Relaxed structures from a DFT study of interstitial Ni at the threading edge (a-type) dislocation in SiC (P63mc)

They can include metastable forms and reference structures, such as a clean host or a free molecule. Learned potentials proposed many of the starting structures, and made any amorphous part.

The defect in the perfect supercell (C240NiSi240, charge +1, net moment 1 μB), relaxed in r2SCAN:
481
Lattice="15.3883 -15.992 0 15.3883 15.992 0 0 0 10.0766" pbc="T T T"
Si 15.403 -15.965 0.001
Si 13.856 -13.306 -0.001
Si 16.933 -13.317 0
Si 12.311 -10.653 -0.001
Si 15.39 -10.653 -0.001
Si 18.465 -10.659 -0.001
Si 7.697 -7.994 -0.001
Si 10.773 -7.992 -0.001
Si 13.849 -7.992 -0.001
Si 16.924 -7.994 -0.001
Si 24.568 -5.362 0.013
Si 6.164 -5.331 -0.001
Si 9.236 -5.329 -0.001
Si 12.31 -5.329 -0.001
Si 15.385 -5.329 -0.001
Si 4.629 -2.665 0
Si 7.699 -2.665 -0.001
Si 10.773 -2.665 -0.001
Si 13.848 -2.665 -0.001
Si 16.921 -2.665 -0.001
Si 19.991 -2.665 -0.001
Si 23.049 -2.668 0.001
Si 3.086 0.004 0
Si 6.159 -0.001 -0.001
Si 9.234 -0.002 -0.001
Si 12.311 -0.002 -0.001
Si 15.387 -0.002 -0.001
Si 18.462 0 -0.001
Si 21.535 0.004 0
Si 24.605 0.034 0.002
Si 27.712 0.052 0.013
Si 4.618 2.665 -0.001
Si 7.693 2.661 -0.001
Si 10.771 2.66 -0.001
Si 13.85 2.66 -0.001
Si 16.928 2.661 0
Si 20.003 2.667 0
Si 23.077 2.677 0
Si 26.159 2.682 0
Si 9.227 5.318 -0.001
Si 12.31 5.32 0
Si 15.395 5.318 0
Si 18.47 5.327 0
Si 21.544 5.334 0
Si 24.621 5.338 0
Si 10.753 7.967 0.001
Si 13.871 7.964 0.002
Si 16.94 7.986 0
Si 20.011 7.994 0
Si 15.439 10.646 0.013
Si 18.487 10.658 -0.001
Si 16.958 13.326 0.001
Si 26.056 -2.537 0.091
Si 12.369 10.507 0.091
Si 13.955 13.388 0.066
C 13.852 -13.319 1.887
C 16.929 -13.323 1.888
C 12.311 -10.657 1.888
C 15.389 -10.657 1.888
C 18.465 -10.661 1.887
C 7.696 -7.995 1.888
C 10.772 -7.994 1.888
C 13.849 -7.994 1.888
C 16.925 -7.995 1.887
C 20.001 -7.997 1.887
C 6.16 -5.33 1.888
C 9.235 -5.33 1.888
C 12.31 -5.329 1.888
C 15.386 -5.33 1.888
C 18.461 -5.331 1.887
C 21.535 -5.333 1.886
C 24.61 -5.337 1.894
C 4.621 -2.665 1.888
C 7.697 -2.665 1.888
C 10.773 -2.665 1.888
C 13.848 -2.665 1.888
C 16.924 -2.665 1.888
C 19.999 -2.665 1.888
C 23.074 -2.665 1.887
C 26.144 -2.652 1.926
C 0.005 0.006 1.888
C 3.08 0.001 1.888
C 6.157 -0.001 1.888
C 9.234 -0.001 1.888
C 12.311 0 1.888
C 15.388 0 1.888
C 18.465 0 1.888
C 21.541 0.001 1.888
C 24.618 0.008 1.889
C 27.701 0.01 1.895
C 4.617 2.665 1.888
C 7.693 2.663 1.888
C 10.772 2.663 1.888
C 13.85 2.663 1.888
C 16.928 2.663 1.888
C 20.005 2.665 1.888
C 23.081 2.67 1.888
C 26.159 2.672 1.888
C 6.153 5.327 1.887
C 9.23 5.326 1.888
C 12.311 5.327 1.888
C 15.391 5.326 1.888
C 18.468 5.328 1.888
C 21.544 5.332 1.888
C 24.621 5.334 1.888
C 7.688 7.989 1.886
C 10.768 7.988 1.887
C 13.855 7.988 1.889
C 16.932 7.992 1.888
C 20.008 7.995 1.888
C 12.314 10.64 1.926
C 15.398 10.658 1.894
C 18.474 10.66 1.888
C 13.863 13.334 1.911
C 16.935 13.327 1.888
Si 15.392 -14.205 2.521
Si 13.851 -11.54 2.52
Si 16.927 -11.545 2.519
Si 9.234 -8.88 2.519
Si 12.311 -8.879 2.519
Si 15.387 -8.88 2.519
Si 18.462 -8.884 2.519
Si 21.536 -8.89 2.519
Si 7.699 -6.218 2.519
Si 10.773 -6.217 2.519
Si 13.848 -6.217 2.519
Si 16.922 -6.218 2.519
Si 19.995 -6.222 2.519
Si 23.064 -6.23 2.519
Si 6.161 -3.554 2.52
Si 9.236 -3.553 2.519
Si 12.31 -3.553 2.519
Si 15.386 -3.553 2.519
Si 18.46 -3.554 2.519
Si 21.531 -3.556 2.52
Si 24.597 -3.561 2.529
Si 1.546 -0.885 2.521
Si 4.621 -0.888 2.52
Si 7.696 -0.889 2.519
Si 10.773 -0.889 2.519
Si 13.849 -0.889 2.519
Si 16.925 -0.889 2.519
Si 20 -0.888 2.52
Si 23.076 -0.885 2.521
Si 26.155 -0.86 2.537
Si 29.245 -0.867 2.53
Si 3.08 1.779 2.52
Si 6.156 1.776 2.519
Si 9.233 1.775 2.519
Si 12.311 1.774 2.519
Si 15.389 1.775 2.519
Si 18.466 1.776 2.52
Si 21.542 1.78 2.52
Si 24.618 1.789 2.521
Si 27.7 1.796 2.521
Si 4.614 4.441 2.519
Si 7.691 4.437 2.519
Si 10.77 4.437 2.519
Si 13.851 4.437 2.52
Si 16.931 4.438 2.52
Si 20.007 4.442 2.52
Si 23.082 4.447 2.52
Si 26.16 4.451 2.52
Si 9.225 7.098 2.52
Si 12.311 7.099 2.521
Si 15.397 7.098 2.521
Si 18.473 7.103 2.52
Si 21.547 7.108 2.52
Si 10.754 9.755 2.53
Si 13.871 9.754 2.537
Si 16.945 9.765 2.521
Si 20.014 9.771 2.52
Si 12.312 12.439 2.517
Si 15.411 12.433 2.53
Si 18.478 12.437 2.521
C 15.389 -14.211 4.414
C 13.85 -11.544 4.413
C 16.926 -11.548 4.413
C 9.234 -8.882 4.413
C 12.31 -8.881 4.413
C 15.387 -8.882 4.413
C 18.462 -8.885 4.413
C 21.538 -8.889 4.412
C 7.697 -6.218 4.413
C 10.773 -6.218 4.413
C 13.848 -6.218 4.413
C 16.924 -6.219 4.413
C 19.998 -6.221 4.412
C 23.068 -6.228 4.407
C 6.158 -3.554 4.414
C 9.234 -3.553 4.413
C 12.31 -3.553 4.413
C 15.387 -3.553 4.413
C 18.463 -3.554 4.413
C 21.539 -3.556 4.414
C 24.612 -3.558 4.414
C 1.54 -0.888 4.415
C 4.617 -0.889 4.414
C 7.695 -0.889 4.414
C 10.772 -0.888 4.413
C 13.849 -0.888 4.413
C 16.927 -0.889 4.413
C 20.004 -0.889 4.414
C 23.082 -0.888 4.415
C 26.16 -0.876 4.418
C 29.239 -0.88 4.416
C 3.077 1.777 4.414
C 6.154 1.776 4.413
C 9.233 1.776 4.413
C 12.311 1.776 4.414
C 15.389 1.776 4.414
C 18.467 1.776 4.414
C 21.544 1.777 4.414
C 24.621 1.782 4.415
C 27.7 1.79 4.41
C 4.614 4.441 4.413
C 7.692 4.44 4.413
C 10.771 4.441 4.414
C 13.85 4.441 4.414
C 16.93 4.44 4.414
C 20.007 4.441 4.414
C 23.083 4.445 4.414
C 26.16 4.448 4.413
C 9.229 7.104 4.414
C 12.311 7.106 4.415
C 15.393 7.104 4.415
C 18.471 7.105 4.414
C 21.546 7.108 4.414
C 10.764 9.767 4.414
C 13.86 9.766 4.418
C 16.939 9.767 4.41
C 20.011 9.772 4.414
C 12.311 12.438 4.407
C 15.396 12.435 4.416
C 18.471 12.437 4.414
Si 13.852 -13.316 5.037
Si 16.93 -13.322 5.037
Si 12.311 -10.655 5.037
Si 15.389 -10.656 5.037
Si 18.465 -10.661 5.037
Si 7.696 -7.994 5.038
Si 10.772 -7.993 5.038
Si 13.849 -7.993 5.037
Si 16.924 -7.994 5.037
Si 19.999 -7.998 5.037
Si 6.161 -5.33 5.038
Si 9.235 -5.329 5.038
Si 12.31 -5.329 5.038
Si 15.385 -5.329 5.037
Si 18.459 -5.331 5.037
Si 21.532 -5.334 5.035
Si 24.601 -5.343 5.021
Si 4.623 -2.665 5.038
Si 7.698 -2.665 5.038
Si 10.773 -2.665 5.038
Si 13.848 -2.665 5.037
Si 16.924 -2.665 5.037
Si 19.998 -2.665 5.037
Si 23.072 -2.665 5.038
Si 26.152 -2.66 5.021
Si 0.006 0.008 5.039
Si 3.082 0.002 5.038
Si 6.158 0 5.037
Si 9.234 -0.001 5.037
Si 12.311 -0.001 5.037
Si 15.387 -0.001 5.037
Si 18.464 0 5.037
Si 21.54 0.002 5.038
Si 24.615 0.009 5.04
Si 27.7 0.019 5.028
Si 4.617 2.665 5.037
Si 7.694 2.663 5.037
Si 10.772 2.662 5.037
Si 13.85 2.662 5.038
Si 16.928 2.663 5.038
Si 20.004 2.665 5.038
Si 23.08 2.671 5.038
Si 26.158 2.675 5.037
Si 6.152 5.326 5.037
Si 9.23 5.324 5.037
Si 12.311 5.325 5.037
Si 15.391 5.324 5.038
Si 18.469 5.327 5.038
Si 21.544 5.332 5.038
Si 24.621 5.336 5.038
Si 7.685 7.988 5.035
Si 10.767 7.987 5.038
Si 13.854 7.986 5.04
Si 16.934 7.989 5.037
Si 20.01 7.995 5.038
Si 12.312 10.651 5.021
Si 15.405 10.653 5.028
Si 18.476 10.659 5.037
Si 13.857 13.331 5.025
Si 16.937 13.328 5.039
C 13.851 -13.318 6.925
C 16.928 -13.323 6.926
C 12.311 -10.657 6.926
C 15.388 -10.657 6.926
C 18.465 -10.661 6.926
C 7.696 -7.995 6.926
C 10.772 -7.994 6.926
C 13.849 -7.994 6.926
C 16.925 -7.995 6.926
C 20 -7.998 6.925
C 24.588 -5.35 6.898
C 6.16 -5.331 6.926
C 9.235 -5.33 6.926
C 12.31 -5.33 6.926
C 15.386 -5.33 6.926
C 18.461 -5.331 6.925
C 21.533 -5.334 6.924
C 4.621 -2.666 6.926
C 7.696 -2.665 6.926
C 10.772 -2.665 6.926
C 13.849 -2.665 6.926
C 16.924 -2.665 6.926
C 20 -2.666 6.925
C 23.075 -2.666 6.928
C 26.147 -2.659 6.907
C 0.003 0.006 6.928
C 3.08 0.001 6.926
C 6.156 -0.001 6.926
C 9.234 -0.001 6.926
C 12.311 -0.001 6.926
C 15.388 -0.001 6.926
C 18.465 0 6.926
C 21.542 0.001 6.927
C 24.618 0.006 6.929
C 27.699 0.027 6.91
C 4.616 2.665 6.926
C 7.693 2.663 6.926
C 10.772 2.663 6.926
C 13.85 2.664 6.926
C 16.928 2.664 6.926
C 20.005 2.665 6.926
C 23.081 2.669 6.926
C 26.159 2.673 6.926
C 6.152 5.327 6.925
C 9.23 5.326 6.925
C 12.311 5.327 6.927
C 15.391 5.327 6.926
C 18.468 5.328 6.926
C 21.544 5.332 6.926
C 24.621 5.335 6.926
C 7.686 7.988 6.924
C 10.767 7.99 6.928
C 13.854 7.99 6.929
C 16.933 7.991 6.926
C 20.008 7.995 6.926
C 12.31 10.646 6.907
C 15.412 10.648 6.91
C 18.474 10.659 6.925
C 13.861 13.334 6.913
C 16.934 13.326 6.928
Si 26.115 -4.469 7.488
Si 24.609 -1.77 7.545
Si 27.699 -1.737 7.511
Si 12.31 8.87 7.545
Si 13.884 11.53 7.511
Si 15.4 14.222 7.546
Si 12.311 -12.43 7.557
Si 15.392 -12.43 7.557
Si 18.468 -12.436 7.557
Si 10.772 -9.768 7.557
Si 13.85 -9.768 7.557
Si 16.927 -9.77 7.557
Si 20.002 -9.774 7.557
Si 9.235 -7.105 7.557
Si 12.31 -7.105 7.557
Si 15.386 -7.105 7.557
Si 18.462 -7.107 7.557
Si 21.535 -7.112 7.556
Si 4.626 -4.442 7.557
Si 7.699 -4.442 7.557
Si 10.773 -4.441 7.557
Si 13.848 -4.441 7.557
Si 16.922 -4.442 7.557
Si 19.994 -4.443 7.556
Si 23.064 -4.446 7.552
Si 3.088 -1.775 7.557
Si 6.161 -1.777 7.557
Si 9.235 -1.777 7.557
Si 12.31 -1.777 7.557
Si 15.386 -1.777 7.557
Si 18.46 -1.777 7.557
Si 21.533 -1.775 7.557
Si 1.546 0.895 7.557
Si 4.62 0.889 7.557
Si 7.696 0.887 7.557
Si 10.772 0.886 7.557
Si 13.849 0.886 7.557
Si 16.925 0.887 7.557
Si 20.001 0.89 7.557
Si 23.075 0.896 7.556
Si 26.156 0.902 7.555
Si 29.244 0.904 7.555
Si 9.232 3.548 7.557
Si 12.311 3.548 7.557
Si 15.389 3.548 7.557
Si 6.155 3.551 7.557
Si 18.466 3.552 7.557
Si 21.541 3.557 7.557
Si 24.618 3.561 7.557
Si 7.689 6.211 7.556
Si 10.769 6.208 7.557
Si 13.852 6.208 7.556
Si 16.931 6.213 7.557
Si 20.007 6.219 7.557
Si 23.083 6.222 7.557
Si 9.221 8.87 7.552
Si 15.398 8.873 7.555
Si 18.473 8.881 7.557
Si 21.547 8.885 7.557
Si 16.944 11.548 7.555
Ni 12.242 12.398 9.174
C 26.051 -4.507 9.415
C 23.061 -4.444 9.45
C 24.572 -1.749 9.447
C 27.7 -1.687 9.444
C 12.31 8.827 9.447
C 9.221 8.867 9.45
C 13.928 11.505 9.444
C 15.424 14.236 9.446
C 12.312 -12.431 9.452
C 15.394 -12.429 9.451
C 18.469 -12.435 9.451
C 10.772 -9.769 9.452
C 13.85 -9.769 9.452
C 16.928 -9.769 9.451
C 20.003 -9.774 9.451
C 9.234 -7.106 9.452
C 12.31 -7.106 9.452
C 15.387 -7.106 9.451
C 18.463 -7.107 9.451
C 21.537 -7.111 9.45
C 4.627 -4.441 9.451
C 7.699 -4.441 9.452
C 10.773 -4.441 9.452
C 13.848 -4.441 9.452
C 16.923 -4.441 9.451
C 19.995 -4.442 9.45
C 3.091 -1.774 9.451
C 6.161 -1.776 9.452
C 9.235 -1.777 9.452
C 12.31 -1.777 9.452
C 15.386 -1.777 9.452
C 18.459 -1.776 9.451
C 21.528 -1.774 9.451
C 1.549 0.898 9.451
C 4.62 0.889 9.452
C 7.695 0.886 9.452
C 10.772 0.886 9.452
C 13.849 0.887 9.452
C 16.926 0.887 9.452
C 20.001 0.89 9.452
C 23.072 0.901 9.451
C 26.159 0.899 9.452
C 29.249 0.909 9.452
C 9.231 3.547 9.451
C 12.311 3.549 9.452
C 15.39 3.548 9.452
C 6.155 3.551 9.451
C 18.466 3.552 9.452
C 21.54 3.558 9.452
C 24.619 3.559 9.452
C 7.69 6.21 9.45
C 10.767 6.204 9.451
C 13.855 6.203 9.451
C 16.93 6.214 9.452
C 20.006 6.219 9.452
C 23.082 6.221 9.452
C 15.396 8.878 9.452
C 18.471 8.883 9.452
C 21.546 8.885 9.452
C 16.949 11.549 9.452
Si 19.997 -7.999 10.075
Si 18.457 -5.331 10.075
Si 21.523 -5.336 10.075
Si 6.15 5.325 10.075
Si 7.679 7.981 10.075

The defect in the perfect supercell (C240NiSi240, charge +2, net moment 2 μB), relaxed in r2SCAN:
481
Lattice="15.3883 -15.992 0 15.3883 15.992 0 0 0 10.0766" pbc="T T T"
Si 12.311 5.328 -0.001
Si 15.388 5.328 -0.001
Si 18.464 5.329 -0.001
Si 13.85 7.989 -0.001
Si 16.928 7.991 -0.001
Ni 29.237 0.893 1.362
C 16.957 -13.308 1.883
C 13.855 -13.235 1.872
C 15.396 -10.65 1.886
C 18.474 -10.653 1.887
C 12.303 -10.649 1.886
C 7.691 -7.993 1.887
C 10.768 -7.99 1.886
C 13.849 -7.99 1.886
C 16.931 -7.991 1.886
C 20.008 -7.993 1.887
C 6.155 -5.331 1.887
C 9.232 -5.328 1.887
C 12.31 -5.328 1.887
C 15.389 -5.328 1.887
C 18.467 -5.329 1.887
C 21.544 -5.331 1.887
C 24.619 -5.338 1.887
C 4.62 -2.668 1.887
C 7.696 -2.665 1.887
C 10.772 -2.664 1.887
C 13.85 -2.664 1.887
C 16.927 -2.664 1.887
C 20.004 -2.665 1.887
C 23.08 -2.668 1.887
C 26.154 -2.68 1.887
C 0.079 -0.037 1.884
C 3.087 0 1.886
C 6.161 0.001 1.887
C 9.235 0 1.887
C 12.311 0 1.887
C 15.388 0 1.887
C 18.464 0 1.887
C 21.538 0.001 1.886
C 24.612 0 1.886
C 27.621 -0.04 1.885
C 4.628 2.668 1.886
C 7.699 2.666 1.887
C 10.774 2.665 1.887
C 13.85 2.664 1.887
C 16.926 2.664 1.887
C 20.001 2.665 1.887
C 23.072 2.668 1.886
C 26.132 2.684 1.883
C 6.159 5.332 1.887
C 9.234 5.329 1.887
C 12.311 5.328 1.887
C 15.388 5.328 1.887
C 18.465 5.329 1.887
C 21.54 5.332 1.887
C 24.613 5.339 1.887
C 7.695 7.994 1.887
C 10.771 7.991 1.887
C 13.85 7.991 1.887
C 16.928 7.991 1.887
C 20.004 7.994 1.887
C 12.309 10.65 1.887
C 15.391 10.65 1.887
C 18.468 10.654 1.887
C 13.85 13.296 1.883
C 16.933 13.312 1.887
Si 13.849 -11.496 2.535
Si 16.942 -11.525 2.522
Si 9.227 -8.874 2.52
Si 12.307 -8.864 2.52
Si 15.392 -8.864 2.52
Si 18.472 -8.874 2.52
Si 21.546 -8.883 2.519
Si 7.695 -6.216 2.519
Si 10.771 -6.21 2.52
Si 13.85 -6.209 2.519
Si 16.928 -6.21 2.519
Si 20.004 -6.216 2.519
Si 23.078 -6.224 2.519
Si 6.162 -3.556 2.519
Si 9.236 -3.551 2.519
Si 18.463 -3.551 2.519
Si 21.537 -3.556 2.519
Si 24.607 -3.568 2.52
Si 12.311 -3.549 2.519
Si 15.388 -3.549 2.519
Si 1.583 -0.92 2.537
Si 4.634 -0.894 2.521
Si 7.702 -0.889 2.52
Si 10.775 -0.887 2.519
Si 13.85 -0.887 2.519
Si 16.924 -0.887 2.519
Si 19.997 -0.889 2.519
Si 23.065 -0.895 2.52
Si 26.115 -0.92 2.536
Si 3.107 1.778 2.522
Si 6.168 1.777 2.52
Si 9.238 1.777 2.519
Si 12.312 1.777 2.519
Si 15.387 1.777 2.519
Si 18.461 1.777 2.519
Si 21.532 1.777 2.52
Si 24.593 1.778 2.522
Si 4.625 4.447 2.52
Si 7.699 4.442 2.519
Si 10.773 4.44 2.519
Si 13.85 4.44 2.519
Si 16.926 4.44 2.519
Si 20.001 4.442 2.519
Si 23.074 4.447 2.52
Si 26.145 4.468 2.522
Si 9.233 7.104 2.519
Si 12.31 7.102 2.519
Si 15.389 7.102 2.519
Si 18.466 7.104 2.519
Si 21.542 7.109 2.519
Si 10.767 9.762 2.52
Si 13.85 9.761 2.52
Si 16.932 9.762 2.52
Si 20.009 9.768 2.52
Si 12.298 12.412 2.523
Si 15.402 12.412 2.523
Si 18.481 12.424 2.521
Si 15.488 -14.173 2.587
Si 29.235 -0.992 2.587
Si 27.599 1.815 2.587
C 15.397 -14.21 4.435
C 13.849 -11.534 4.417
C 16.93 -11.544 4.413
C 9.232 -8.881 4.413
C 12.309 -8.876 4.412
C 15.39 -8.877 4.412
C 18.468 -8.881 4.413
C 21.544 -8.884 4.413
C 7.694 -6.218 4.413
C 10.771 -6.215 4.413
C 13.85 -6.215 4.412
C 16.928 -6.215 4.413
C 20.005 -6.218 4.413
C 23.081 -6.221 4.413
C 6.158 -3.555 4.413
C 9.234 -3.553 4.413
C 12.311 -3.552 4.413
C 15.388 -3.552 4.413
C 18.465 -3.553 4.413
C 21.542 -3.555 4.413
C 24.617 -3.559 4.412
C 1.551 -0.897 4.418
C 4.623 -0.891 4.412
C 7.697 -0.889 4.413
C 10.773 -0.888 4.413
C 13.85 -0.888 4.413
C 16.926 -0.888 4.413
C 20.002 -0.889 4.413
C 23.077 -0.891 4.412
C 26.148 -0.897 4.418
C 29.238 -0.9 4.434
C 3.084 1.777 4.413
C 6.159 1.776 4.413
C 9.235 1.776 4.413
C 12.311 1.776 4.413
C 15.388 1.776 4.413
C 18.464 1.776 4.413
C 21.54 1.776 4.413
C 24.616 1.777 4.413
C 27.69 1.783 4.434
C 4.619 4.443 4.413
C 7.695 4.442 4.413
C 10.772 4.441 4.413
C 13.85 4.44 4.413
C 16.927 4.441 4.413
C 20.004 4.442 4.413
C 23.081 4.443 4.413
C 26.157 4.448 4.413
C 9.233 7.106 4.413
C 12.31 7.105 4.413
C 15.389 7.105 4.413
C 18.466 7.106 4.413
C 21.544 7.108 4.413
C 10.77 9.769 4.413
C 13.85 9.769 4.414
C 16.929 9.769 4.413
C 20.007 9.771 4.413
C 12.308 12.432 4.414
C 15.391 12.432 4.414
C 18.471 12.433 4.412
Si 13.85 -13.308 5.038
Si 16.95 -13.313 5.047
Si 18.475 -10.654 5.038
Si 12.304 -10.646 5.039
Si 15.395 -10.646 5.039
Si 7.691 -7.993 5.038
Si 10.768 -7.988 5.038
Si 13.849 -7.987 5.038
Si 16.931 -7.988 5.038
Si 20.009 -7.993 5.038
Si 6.156 -5.332 5.038
Si 9.232 -5.328 5.038
Si 12.31 -5.326 5.038
Si 15.389 -5.326 5.038
Si 18.467 -5.328 5.038
Si 21.543 -5.332 5.038
Si 24.619 -5.339 5.038
Si 4.623 -2.669 5.038
Si 7.697 -2.665 5.038
Si 10.773 -2.664 5.038
Si 13.85 -2.663 5.038
Si 16.926 -2.664 5.038
Si 20.002 -2.665 5.038
Si 23.076 -2.669 5.038
Si 26.152 -2.68 5.04
Si 0.015 -0.009 5.041
Si 3.093 -0.002 5.04
Si 6.164 0 5.038
Si 9.237 0 5.038
Si 12.312 0 5.037
Si 15.387 0 5.037
Si 18.462 0 5.037
Si 21.535 0 5.038
Si 24.606 -0.002 5.039
Si 27.684 -0.009 5.04
Si 4.628 2.669 5.039
Si 7.7 2.666 5.038
Si 10.774 2.664 5.037
Si 13.85 2.663 5.037
Si 16.925 2.664 5.037
Si 19.999 2.666 5.038
Si 23.071 2.669 5.039
Si 26.137 2.679 5.048
Si 6.161 5.332 5.037
Si 9.236 5.328 5.037
Si 12.311 5.326 5.037
Si 15.388 5.326 5.037
Si 18.464 5.328 5.037
Si 21.538 5.332 5.038
Si 24.612 5.338 5.039
Si 7.695 7.993 5.037
Si 10.772 7.989 5.038
Si 13.85 7.988 5.038
Si 16.927 7.989 5.038
Si 20.004 7.993 5.038
Si 12.309 10.648 5.039
Si 15.39 10.648 5.039
Si 18.469 10.653 5.038
Si 13.85 13.299 5.048
Si 16.936 13.313 5.041
C 13.849 -13.318 6.921
C 16.936 -13.321 6.925
C 12.308 -10.652 6.923
C 15.391 -10.652 6.923
C 18.469 -10.658 6.926
C 7.693 -7.994 6.926
C 10.77 -7.991 6.925
C 13.85 -7.992 6.925
C 16.929 -7.992 6.925
C 20.006 -7.994 6.926
C 6.156 -5.331 6.926
C 9.233 -5.329 6.925
C 12.311 -5.328 6.925
C 15.389 -5.328 6.925
C 18.466 -5.329 6.925
C 21.543 -5.331 6.926
C 24.62 -5.334 6.925
C 4.619 -2.667 6.926
C 7.695 -2.665 6.926
C 10.772 -2.664 6.925
C 13.85 -2.664 6.925
C 16.927 -2.665 6.925
C 20.004 -2.665 6.925
C 23.081 -2.667 6.926
C 26.156 -2.672 6.924
C 0.006 -0.003 6.923
C 3.085 -0.001 6.924
C 6.159 0 6.925
C 9.235 0 6.925
C 12.311 0 6.925
C 15.388 0 6.925
C 18.464 0 6.925
C 21.54 0 6.925
C 24.614 -0.001 6.924
C 27.693 -0.003 6.922
C 4.621 2.666 6.926
C 7.697 2.665 6.926
C 10.773 2.664 6.926
C 13.85 2.664 6.926
C 16.926 2.664 6.926
C 20.003 2.665 6.926
C 23.078 2.666 6.926
C 26.152 2.671 6.925
C 6.157 5.331 6.925
C 9.234 5.329 6.926
C 12.311 5.329 6.926
C 15.388 5.329 6.926
C 18.465 5.329 6.926
C 21.542 5.331 6.926
C 24.618 5.334 6.926
C 7.694 7.995 6.925
C 10.772 7.993 6.926
C 13.85 7.992 6.926
C 16.927 7.993 6.926
C 20.005 7.995 6.926
C 12.31 10.656 6.927
C 15.389 10.656 6.927
C 18.468 10.658 6.926
C 13.85 13.317 6.926
C 16.932 13.32 6.925
Si 12.298 -12.424 7.54
Si 15.401 -12.425 7.54
Si 27.694 -1.793 7.542
Si 1.556 0.893 7.542
Si 26.143 0.893 7.542
Si 29.237 0.889 7.525
Si 15.393 14.199 7.543
Si 18.479 -12.431 7.557
Si 10.765 -9.763 7.556
Si 13.849 -9.763 7.554
Si 16.934 -9.764 7.556
Si 20.011 -9.769 7.557
Si 9.23 -7.103 7.557
Si 12.309 -7.101 7.556
Si 15.39 -7.101 7.556
Si 18.469 -7.103 7.557
Si 21.546 -7.108 7.557
Si 26.157 -4.453 7.556
Si 4.619 -4.446 7.557
Si 7.695 -4.441 7.557
Si 10.772 -4.439 7.557
Si 13.85 -4.439 7.557
Si 16.928 -4.439 7.557
Si 20.005 -4.442 7.557
Si 23.08 -4.446 7.557
Si 3.084 -1.781 7.555
Si 6.16 -1.778 7.557
Si 9.235 -1.776 7.557
Si 12.311 -1.776 7.557
Si 15.388 -1.776 7.557
Si 18.464 -1.776 7.557
Si 21.539 -1.778 7.557
Si 24.615 -1.781 7.555
Si 4.627 0.89 7.556
Si 7.7 0.889 7.557
Si 10.774 0.888 7.557
Si 13.85 0.888 7.557
Si 16.925 0.888 7.557
Si 19.999 0.889 7.557
Si 23.072 0.89 7.556
Si 6.163 3.556 7.557
Si 9.237 3.553 7.557
Si 12.312 3.551 7.557
Si 15.387 3.551 7.557
Si 18.462 3.553 7.557
Si 21.536 3.556 7.557
Si 24.608 3.561 7.557
Si 7.698 6.218 7.557
Si 10.773 6.215 7.557
Si 13.85 6.214 7.557
Si 16.926 6.215 7.557
Si 20.001 6.218 7.557
Si 23.076 6.223 7.557
Si 9.233 8.879 7.557
Si 12.31 8.875 7.557
Si 15.389 8.875 7.557
Si 18.466 8.879 7.557
Si 21.542 8.884 7.557
Si 13.85 11.534 7.558
Si 16.93 11.539 7.556
C 12.29 -12.417 9.433
C 15.409 -12.417 9.433
C 27.693 -1.801 9.437
C 1.565 0.897 9.435
C 26.135 0.897 9.435
C 29.239 0.895 9.401
C 15.395 14.191 9.436
C 18.473 -12.434 9.452
C 10.766 -9.764 9.45
C 13.85 -9.768 9.45
C 16.934 -9.764 9.45
C 20.009 -9.77 9.451
C 9.23 -7.104 9.451
C 12.31 -7.104 9.451
C 15.39 -7.104 9.451
C 18.469 -7.104 9.451
C 21.545 -7.107 9.451
C 26.157 -4.451 9.451
C 4.617 -4.444 9.451
C 7.694 -4.441 9.451
C 10.771 -4.441 9.451
C 13.85 -4.44 9.451
C 16.928 -4.441 9.451
C 20.006 -4.441 9.451
C 23.082 -4.444 9.451
C 3.081 -1.779 9.451
C 6.157 -1.777 9.451
C 9.234 -1.776 9.451
C 12.311 -1.776 9.451
C 15.388 -1.776 9.451
C 18.465 -1.776 9.451
C 21.542 -1.777 9.451
C 24.619 -1.779 9.451
C 4.626 0.89 9.451
C 7.698 0.889 9.451
C 10.773 0.888 9.451
C 13.85 0.888 9.451
C 16.926 0.888 9.451
C 20.001 0.889 9.451
C 23.074 0.89 9.451
C 6.16 3.555 9.451
C 9.235 3.553 9.451
C 12.311 3.553 9.451
C 15.388 3.553 9.451
C 18.464 3.553 9.451
C 21.54 3.555 9.451
C 24.615 3.558 9.452
C 7.696 6.218 9.451
C 10.773 6.217 9.451
C 13.85 6.216 9.451
C 16.926 6.217 9.451
C 20.003 6.218 9.451
C 23.079 6.222 9.451
C 9.233 8.881 9.451
C 12.311 8.88 9.451
C 15.388 8.88 9.451
C 18.466 8.881 9.451
C 21.542 8.885 9.451
C 13.85 11.543 9.453
C 16.93 11.541 9.451
Si 13.85 -13.23 10.007
Si 0.081 -0.045 10.014
Si 27.618 -0.045 10.015
Si 16.94 -13.318 10.066
Si 18.473 -10.652 10.075
Si 12.303 -10.636 10.072
Si 15.396 -10.637 10.072
Si 7.692 -7.992 10.075
Si 10.768 -7.984 10.075
Si 13.85 -7.984 10.074
Si 16.931 -7.985 10.074
Si 20.007 -7.992 10.075
Si 6.158 -5.331 10.075
Si 9.233 -5.326 10.075
Si 12.311 -5.324 10.075
Si 15.389 -5.324 10.075
Si 18.466 -5.326 10.075
Si 21.541 -5.331 10.075
Si 24.616 -5.339 10.075
Si 4.625 -2.67 10.074
Si 7.698 -2.665 10.075
Si 10.774 -2.663 10.075
Si 13.85 -2.662 10.075
Si 16.926 -2.663 10.075
Si 20.001 -2.665 10.075
Si 23.074 -2.67 10.074
Si 26.145 -2.684 10.073
Si 3.101 -0.004 10.073
Si 6.166 -0.001 10.075
Si 9.238 0 10.075
Si 12.312 0.001 10.075
Si 15.387 0.001 10.075
Si 18.462 0 10.075
Si 21.533 -0.001 10.074
Si 24.598 -0.004 10.072
Si 4.628 2.668 10.075
Si 7.7 2.666 10.075
Si 10.774 2.665 10.075
Si 13.85 2.664 10.075
Si 16.925 2.665 10.075
Si 19.999 2.666 10.075
Si 23.072 2.668 10.075
Si 26.148 2.674 10.067
Si 6.16 5.332 10.075
Si 9.235 5.329 10.075
Si 21.539 5.332 10.075
Si 24.614 5.34 10.075
Si 7.694 7.994 10.075
Si 10.771 7.991 10.075
Si 20.005 7.994 10.075
Si 12.308 10.651 10.075
Si 15.391 10.651 10.075
Si 18.472 10.653 10.075
Si 13.85 13.314 10.068
Si 16.943 13.309 10.073
